DFT results

1. MnFe2Co, (11-20)-oriented film, about 7 Å thick: r²SCAN electronic DOS in a window of about ±0.2 eV centered on the Fermi energy 1.002 states/eV per atom, spin polarisation of the electronic states near the Fermi level -39.39 %, maximum site-projected spin moment 3.666 μ_B
2. ScGeTe in P4/nmm, (100) surface, 17.2 Å film: PBEsol electronic DOS in a window of about ±0.2 eV centered on the Fermi energy 0.513 states/eV per atom
3. Mg3Pd3Ga2 in Cmcm, (001) surface, 13.1 Å film: PBEsol electronic DOS in a window of about ±0.2 eV centered on the Fermi energy 0.354 states/eV per atom
4. HfCoSi2 in Cmcm, (100) surface, 9.3 Å film: GAM electronic DOS in a window of about ±0.2 eV centered on the Fermi energy 0.590 states/eV per atom
5. IrRh2, (001)-oriented film, about 11 Å thick: r²SCAN electronic DOS in a window of about ±0.2 eV centered on the Fermi energy 1.248 states/eV per atom
6. TiMoSi4 in C2/m, (110) surface, 10.1 Å film: HSE06 electronic DOS in a window of about ±0.2 eV centered on the Fermi energy 0.319 states/eV per atom
7. NiAu4 in I4/m, (100) surface, 9.5 Å film: AM05 electronic DOS in a window of about ±0.2 eV centered on the Fermi energy 0.641 states/eV per atom
8. Ta3Mo8 in C2/m, (110) surface, 8.3 Å film: r2SCAN+rVV10 electronic DOS in a window of about ±0.2 eV centered on the Fermi energy 0.731 states/eV per atom